Calculated properties

Crystal, Symmetry, System, Method, Result
thiophosphoryl trifluoride, "Pmn2_1, No. 31", external pressure of 1.5 GPa, HSE06+D3, softest optical mode frequency at q = 0 (negative if unstable) 51.90 cm⁻¹
CdIn2GeN4, I-42m, -, r2SCAN, effective mass of electrons 0.06 mₑ
K2Li2PtO4, "C2/m, No. 12", "uniaxial [001] strain of +1%, laterally clamped", HSE06, average distance from each atom to its closest neighbor 2.071 Å; minimum distance from O to its nearest neighbors 1.836 Å; longest O–neighbour distance in the first coordination sphere 2.069 Å
CaYB4, "P6/mmm, No. 191", -, PBEsol, average volume per atom 12 Å³/atom